Q: What does r2SCAN+rVV10 give for K3LaPr2Te6 (C2/m)?
A: The distance to the next valence band is 0.00 eV.

Q: What does r2SCAN give for CsMgAcF6 (Imma)?
A: The distance to the next valence band is 0.00 eV.

Task: estimate the r2SCAN+rVV10 result for BaBiAuTe3 (P21/m).
Answer: distance to the next valence band 0.51 eV

Q: What does r2SCAN give for Al(SO4)F (C2/c)?
A: The distance to the next valence band is 0.15 eV.

Q: What does r2SCAN give for NaBaB5O9 (P21/c)?
A: The distance to the next valence band is 0.00 eV.

Q: What does r2SCAN give for ZnWN2 (P63/mmc)?
A: The distance to the next valence band is 1.14 eV.

Task: estimate the r2SCAN+rVV10 result for C9H7NS (P212121).
Answer: distance to the next valence band 0.00 eV

Task: estimate the r2SCAN+rVV10 result for KNaBeBr4 (P21/m).
Answer: distance to the next valence band 0.15 eV

Q: What does r2SCAN+rVV10 give for CsRbAgCl3 (P21/m)?
A: The distance to the next valence band is 0.00 eV.

Q: What does r2SCAN+rVV10 give for Cs2Ce2CdS6 (C2/m)?
A: The distance to the next valence band is 0.00 eV.

Task: estimate the r2SCAN result for La2AlP3 (C2/c).
Answer: distance to the next valence band 0.07 eV

Task: estimate the r2SCAN result for MgP4O11 (P21/c).
Answer: distance to the next valence band 0.00 eV

Task: estimate the r2SCAN result for CaTaSbO6 (P-31c).
Answer: distance to the next valence band 0.00 eV

Q: What does r2SCAN+rVV10 give for CsRbTeSe (P3m1)?
A: The distance to the next valence band is 0.00 eV.

Task: estimate the r2SCAN+rVV10 result for LiBaLaS3 (Pnma).
Answer: distance to the next valence band 0.00 eV

Task: estimate the r2SCAN+rVV10 result for C19H13ClN2O2 (P-1).
Answer: distance to the next valence band 0.05 eV

Q: What does r2SCAN+rVV10 give for BiCl (C2/m)?
A: The distance to the next valence band is 0.17 eV.

Task: estimate the r2SCAN+rVV10 result for Ca3SbP (C2/m).
Answer: distance to the next valence band 0.58 eV

Q: What does r2SCAN+rVV10 give for RbTlSe (P21/m)?
A: The distance to the next valence band is 0.88 eV.

Q: What does r2SCAN+rVV10 give for Bi2MgS4 (R-3m)?
A: The distance to the next valence band is 0.70 eV.

Q: What does r2SCAN+rVV10 give for HgC2NH2I2 (P-1)?
A: The distance to the next valence band is 0.04 eV.

Task: estimate the r2SCAN result for LaYO3 (Imma).
Answer: distance to the next valence band 0.26 eV

Q: What does r2SCAN give for Na2SiP2 (Ibam)?
A: The distance to the next valence band is 0.76 eV.

Q: What does r2SCAN give for Al2SiO5 (Pnnm)?
A: The distance to the next valence band is 0.05 eV.

Q: What does r2SCAN+rVV10 give for Ca5Sn3S11 (P-1)?
A: The distance to the next valence band is 0.01 eV.

Q: What does r2SCAN+rVV10 give for Cs4AgAuP2 (C2/m)?
A: The distance to the next valence band is 0.66 eV.

Task: estimate the r2SCAN+rVV10 result for NaTl2HoI6 (R3).
Answer: distance to the next valence band 0.08 eV

Q: What does r2SCAN give for In3O2F5 (Pnma)?
A: The distance to the next valence band is 0.00 eV.

Q: What does r2SCAN give for alpha-BeSO4?
A: The distance to the next valence band is 0.00 eV.

Task: estimate the r2SCAN+rVV10 result for Cs2LiScBi2 (Ibam).
Answer: distance to the next valence band 0.61 eV

Q: What does r2SCAN+rVV10 give for Sr2HgP2 (Cmc21)?
A: The distance to the next valence band is 0.16 eV.

Task: estimate the r2SCAN result for RaSi4O9 (P-6c2).
Answer: distance to the next valence band 0.09 eV